First-principles data

At the DD-RSH-CAM level, interstitial Mn in InAl3P4 [P-43m] (an ordered alloy) (remark: this charge state isn't settled) shows a distance from the Mn atom to its nearest neighbour, P (charge +2) of 2.41 Å, a distance from the Mn atom to its nearest neighbour, P (charge +1) of 2.46 Å and a distance from the Mn atom to its nearest neighbour, P (charge 0) of 2.41 Å.
At the DD-RSH-CAM level, the Mn interstitial (Mn_i) in B3 aluminium phosphide (remark: this charge state isn't settled) shows a distance from the Mn atom to its nearest neighbour, P (charge +2) of 2.42 Å, a distance from the Mn atom to its nearest neighbour, P (charge +1) of 2.40 Å and a distance from the Mn atom to its nearest neighbour, P (charge 0) of 2.40 Å.